gaseous SnCl3(SMe), name: trichloro(methanethiolato)tin by binary-encounter-Bethe (BEB) theory on Hartree-Fock orbitals with an ωB97M-V threshold (remark: this method missed its lab check) -> total electron ionization (EI) cross-section maximum 18.2 Å²
oxygen interstitial in low-density a-InGaZnO4 with a density of 4.75 g cm⁻³, averaged across sites by HSE06 (relaxed in HSE06) + transition-state theory with r2SCAN prefactors (remark: a learned potential made the glass; not checked against measurements; a lower hop is often missed) -> log10 of the lowest-barrier hop rate per second, charge -2, spare oxide ion moving on, at 100 °C 3.1, log10 of the lowest-barrier hop rate per second, charge -2, spare oxide ion moving on, at 250 °C 5.9, log10 of the lowest-barrier hop rate per second, charge -2, spare oxide ion moving on, at 400 °C 7.5
cubic BAs (F-43m), cadmium on the boron sublattice at the B-core 30° Shockley partial dislocation, Burgers vector 1/6⟨112⟩, line along ⟨110⟩, glide plane (111), core structure: glide set, with its core atoms paired along the line, one defect per 13.5 Å of line by r²SCAN -> shortest interatomic distance from Cd in the bulk crystal (charge state -1) 2.39 angstrom, Löwdin atomic charge on Cd in the bulk (q = -1) 1.34 e
amorphous 2:1:3 indium-gallium-zinc oxide, O atom (bonded to 2 Ga and 2 Zn; to 1 In, 1 Ga and 1 Zn without the defect; 2.92 Å from the defect) at an O vacancy (charge +2; the missing O was bonded to 1 Ga and 2 Zn; nearest metals Zn at 2.0 Å, Ga at 2.4 Å, Zn at 2.7 Å, Zn at 2.8 Å and Ga at 3.3 Å) by HSE06 on r2SCAN geometries (remark: such values missed their lab check; a learned potential made the glass; includes a lasting rearrangement of the glass; the sign means little, as η is near 1) -> ¹⁷O C_Q 2.59 MHz
2H-AlN, hydrogen-scandium pair (H(i)–Sc(Al)), total magnetization (μB): 0 for q = +1, 1 for q = 0, metastable minimum for q = +1 by r²SCAN (remark: one charge is never the lowest (negative U); such values missed their lab check) -> energy released on relaxing charge state +1 from the equilibrium geometry of charge state 0 to its own 3.17 eV, energy released on relaxing charge state 0 from the equilibrium geometry of charge state +1 to its own 1.54 eV
monoclinic HfO2 (P21/c), silicon-calcium pair (Si(Hf)–Ca(Hf)), defect charge of -2 by r²SCAN (remark: such values missed their lab check) -> initial-state O 1s core-level shift ΔE_B with respect to the perfect crystal for the atom at 1.3 Å from the defect centre -0.36 eV, initial-state O 1s core-level shift ΔE_B with respect to the perfect crystal for the atom at 1.4 Å from the defect centre -0.25 eV, initial-state O 1s core-level shift ΔE_B with respect to the perfect crystal for the atom at 2.4 Å from the defect centre 0.14 eV, initial-state O 1s core-level shift ΔE_B with respect to the perfect crystal for the atom at 2.6 Å from the defect centre -0.58 eV, initial-state O 1s core-level shift ΔE_B with respect to the perfect crystal for the atom at 2.7 Å from the defect centre -1.10 eV, oxygen 1s initial-state core-level shift (CLS) in binding energy with respect to the pristine crystal, for the one atom with the lower value among 2 inequivalent types 3.0 Å from the center of the defect -0.80 eV
Al-terminated NiAl(100) with one Al atom in the surface plane replaced by Mo by r2SCAN+rVV10 on rescaled rev-vdW-DF2 geometries (remark: the same calculation in rev-vdW-DF2 missed its lab check on pure metals; the clean slab may be magnetic) -> substitutional energy of Mo at the Al site (μ_Mo and μ_Al from the pure solids) 2.18 eV
amorphous Al2O3 with no adsorbates or capping groups, etch step *AlBr + HBr(g) → *AlBr-Br + H (on 1 Br) (HBr splitting its H-Br bond; once the site has reacted with 1 HBr), Al site with starting neighbours O 1.71 Å, O 1.79 Å, O 1.82 Å, Br 2.27 Å, cell area 1.11 nm² by r2SCAN+rVV10 (remark: one patch of a glass that a learned potential made) -> Al-Br distance at the transition state (a bond that the reaction forms) 2.82 Å, scissile Br–H bond length in the transition structure 1.53 angstrom